Simulation summary

ZrWS4 (space group P-6m2) by GFN1-xTB (tight binding) (remark: doubtful: it relaxed to a cell whose proportions differ from the given one's by over 8%) => shear modulus (Hill average) 24.33 GPa, Young's modulus (Hill average) 64.08 GPa, elastic constant C11 148.6 GPa, elastic constant C12 57.84 GPa, elastic constant C13 18.47 GPa
Zr2CrCN2 (space group P-3m1) by PET-OMat-S (machine-learned potential) => shear modulus (Hill average) 154.2 GPa, Young's modulus (Hill average) 381.6 GPa, elastic constant C11 461.4 GPa, elastic constant C12 148.7 GPa, elastic constant C13 140.9 GPa, elastic constant C33 402.7 GPa
wurtzite SiGe (space group P63mc) by PW91 => shear modulus (Hill average) 53.48 GPa, Young's modulus (Hill average) 129.3 GPa, energy relative to the I-4m2 structure 25.59 meV/atom, Poisson's ratio (Hill average) 0.209, Vickers hardness (empirical estimate) 8.076 GPa
Heusler LiAg2Sn by PET-MAD-S 1.6 (machine-learned potential) => shear modulus (Hill average) 22.37 GPa, Young's modulus (Hill average) 60.11 GPa, elastic constant C11 73.35 GPa, elastic constant C12 59.34 GPa, elastic constant C44 46.12 GPa, Poisson's ratio (Hill average) 0.344
AlSc2InN4 (space group #123) by SevenNet-0 (machine-learned potential) => shear modulus (Hill average) 112.8 GPa, Young's modulus (Hill average) 284.6 GPa, elastic constant C11 337.6 GPa, elastic constant C12 140.2 GPa, elastic constant C13 127.9 GPa, elastic constant C33 328.1 GPa
SnZr2SiO8 (space group #35) by SevenNet-0+D3(BJ) (machine-learned potential) => shear modulus (Hill average) 93.82 GPa, Young's modulus (Hill average) 245.4 GPa, Poisson's ratio (Hill average) 0.308, longitudinal speed of sound in a polycrystal 7.849 km/s, transverse speed of sound in a polycrystal 4.135 km/s, elastic Debye temperature 609.3 K
SnGe2SiO8 (space group Pmmn) by MACE-MPA-0 (machine-learned potential) => shear modulus (Hill average) 124.1 GPa, Young's modulus (Hill average) 311.3 GPa, highest zone-centre vibration of the computed cell 833.9 cm⁻¹, energy relative to the Imm2 order -3.155 meV/atom, Poisson's ratio (Hill average) 0.254, longitudinal speed of sound in a polycrystal 8.041 km/s
Li2AgSn (space group Fm-3m) by PET-OMAD-S (machine-learned potential) => shear modulus (Hill average) 18.83 GPa, Young's modulus (Hill average) 49.68 GPa, elastic constant C11 50.63 GPa, elastic constant C12 43.31 GPa, elastic constant C44 46.69 GPa, Poisson's ratio (Hill average) 0.319
bct C (space group I4/mmm) by PET-OMAD-S (machine-learned potential) => shear modulus (Hill average) 417.1 GPa, Young's modulus (Hill average) 925.4 GPa, elastic constant C11 923.4 GPa, elastic constant C12 163.9 GPa, elastic constant C13 49.11 GPa, elastic constant C33 1189 GPa; vs measured: C (diamond, Fd-3m): shear modulus 520 GPa, Young's modulus 1141 GPa
FeNi3B2 (space group #42) by PET-OMat-S (machine-learned potential) => shear modulus (Hill average) 97.33 GPa, Young's modulus (Hill average) 257.9 GPa
Mg4MnN4 (space group #215) by PET-OMat-S (machine-learned potential) => shear modulus (Hill average) 47.92 GPa, Young's modulus (Hill average) 126.0 GPa, elastic constant C11 204.2 GPa, elastic constant C12 68.22 GPa, elastic constant C44 37.80 GPa, Poisson's ratio (Hill average) 0.315
InGaB2N4 (space group #111) by PET-OMAD-S+D3(BJ) (machine-learned potential) => shear modulus (Hill average) 119.7 GPa, Young's modulus (Hill average) 307.8 GPa, elastic constant C11 348.7 GPa, elastic constant C12 175.2 GPa, elastic constant C13 165.8 GPa, elastic constant C33 459.9 GPa